Calculated properties

According to transition-state theory on optB88-vdW//r2SCAN+rVV10, the reaction [C5H7O2]* + MoCl5 → Cl* + [C5H7O2]MoCl4 at a full inhibitor layer of acetylacetone (enol) (bound by Hacac + NH2* → C5H7O2* + NH3; 3.4 per nm²), less one molecule per cell, on amorphous Si₃N₄ with 4.3×10¹⁴ cm⁻² NH₂ and 4.3×10¹⁴ cm⁻² NH (1.16 nm² supercell, gas pressure 10 Pa) (remark: not checked against measurements; its edge-sharing tetrahedra may be unusually reactive; one patch of a glass that a learned potential made; the slab has a lower form; with estimated vibrations) has a log₁₀ of the net reaction rate per surface site (s⁻¹) at 250 °C, side reactions ignored of -18.0, a log₁₀ of the net reaction rate per surface site (s⁻¹) at 400 °C, side reactions ignored of -14.2 and a log₁₀ of the net reaction rate per surface site (s⁻¹) at 550 °C, side reactions ignored of -12.0.